DFT-r2SCAN gives tin-doped HfO<sub>2</sub>, orthorhombic, space group Pbcn (No. 60), 6.25% cation-site doping (in-plane lattice fixed to the polar phase's (001) plane at +2% biaxial strain, most stable orientation of this phase, one Hf<sub>30</sub>Sn<sub>2</sub>O<sub>64</sub> special quasirandom structure) (remark: not checked against measurements) a total energy relative to the ferroelectric orthorhombic (Pca2_1) film of 68.8 meV per formula unit. transition-state theory with Eckart tunneling on ωB97M-V//ωB97X-D3(BJ) gives the gas-phase formation of SiHI<sub>2</sub>CH<sub>3</sub> and InH(CH<sub>3</sub>)<sub>2</sub> from SiH<sub>2</sub>I<sub>2</sub> and In(CH<sub>3</sub>)<sub>3</sub> via ligand exchange (remark: not checked against measurements; part of the path wasn't followed, so the barrier may be higher) a log10 of the high-pressure-limit rate constant (cm³ molecule⁻¹ s⁻¹) at 100 °C of -27.1, a log10 of the high-pressure-limit rate constant (cm³ molecule⁻¹ s⁻¹) at 200 °C of -24.8, a log10 of the high-pressure-limit rate constant (cm³ molecule⁻¹ s⁻¹) at 300 °C of -23.2 and a log10 of the high-pressure-limit rate constant (cm³ molecule⁻¹ s⁻¹) at 400 °C of -22.1. DFT-PBEsol gives an adsorbed Al_3 cluster on the clean (001) surface of C54-type TiSi<sub>2</sub> (lowest-lying isomer found, unreacted with the support) (remark: the same calculation in r2SCAN+rVV10 missed its lab check; the thin slab distorts; the surface is metastable, as it has a lower form) a formation energy per metal atom (reference: bulk metal) of 0.00 eV and a mean adsorption energy per atom relative to free atoms (positive = exothermic) of 3.81 eV. HSE06 ΔSCF on r2SCAN+rVV10 geometries gives a Zr atom (in C6H18N3Zr; bonded to 3 N, and to O and Cl of the surface) of the adsorbed product of the step O-H* + Zr(NMe2)4 → O-Zr(NMe2)3* + HNMe2 on chlorine-passivated α-Al<sub>2</sub>O<sub>3</sub>(0001), 5.1 terminal Cl + 5.1 bridging OH per nm² (at a coverage of 0.73/nm²) (remark: not checked against measurements; the product may have lower forms; less sure for a transition metal in a compound) a Zr 3d5/2 chemical shift relative to Zr bonded to 4 N in gaseous Zr(N(CH3)2)4 of 3.36 eV. r2SCAN ΔSCF gives Sc incorporated on the Al sublattice next to Zr incorporated on the Al sublattice (ScAl–ZrAl) in wurtzite aluminium nitride (P6<sub>3</sub>mc, hexagonal) (charge +1, atom: Zr with 4 N at 2.03 to 2.06 Å, part of the defect) (remark: such values missed their lab check, which had only other elements) a Zr 3d core-level binding energy shift relative to substitutional Zr on the Al site in charge state +1 of -0.08 eV, a Zr 3d initial-state CLS vs. Zr_Al (q = +1) of -0.06 eV and a final-state component of the Zr 3d CLS (vs. Zr_Al with q = +1) of -0.02 eV. DFT-r2SCAN predicts that a Ga atom (bonded to 4 O; 3.98 Å from the defect) at an O vacancy (charge +2; the missing O was bonded to 2 Ga and 2 Zn; nearest metals Ga at 2.1 Å, Ga at 2.3 Å, Zn at 2.4 Å, Zn at 2.7 Å and Ga at 3.6 Å) in amorphous Ga-Zn oxide (Ga:Zn = 2:1) (remark: not checked against measurements; a learned potential made the glass; without the cell's charged background, about 0.2 eV higher per unit of positive charge; with the core hole its sign may differ) has an initial-state contribution to the Ga 1s binding energy shift from the average over Ga atoms in the defect-free film of -0.02 eV and a defect-induced initial-state shift in the Ga 1s binding energy of the same atom of -0.44 eV. DD-PBE0 on HSE06 geometries gives substitutional Mg next to substitutional O (MgC–OC) in diamond (carbon) (charge 0, spin 1, about Cs symmetry, nucleus: C with 4 C at 1.53 to 1.55 Å, 2.32 Å from the atom with the most spin, mean of 2 alike) (remark: the ground state is unsure) an isotropic ¹³C hyperfine coupling constant of 21.2 MHz, a dipolar ¹³C hyperfine coupling constant T (A∥ = a<sub>iso</sub> + 2T) of 2.62 MHz and a N↑ − N↓ in the atom's Voronoi cell of 0.043 electrons. ωB97X-D3(BJ) gives the transition state of the gas-phase protolysis AlH(CH3)2 + PH3 → Al(CH3)2(PH2) + H2 (singlet path) a breaking aluminum–hydrogen bond distance of 1.72 angstrom, a Mayer bond order of the scissile aluminum–hydrogen bond of 0.54, a breaking hydrogen–phosphorus bond distance of 1.77 angstrom, a Mayer bond order of the scissile hydrogen–phosphorus bond of 0.41, an incipient Al–P bond distance of 2.49 angstrom and a Mayer bond index for the forming Al-P bond of 0.59.